First-principles data

With HISS, we obtain for O interstitial near the amorphous SiO₂/amorphous InGaZnO₄ interface (3.7 Å from interface 1 in a-InGaZnO₄, bonded to 1 O for q = +2 and to 2 Ga + 1 In for q = -2) (remark: one site in one model; includes a wider rearrangement of the stack; the defect moves or rebonds away from this site; not converged with the cell's size; its depth differs with its charge; the same calculation in HSE06 missed its lab check) a trap energy ET − EV for the +2/0 transition, with respect to the a-InGaZnO₄ valence band of 2.02 eV and a trap energy ET − EV for the 0/-2 transition, with respect to the a-InGaZnO₄ valence band of 2.48 eV.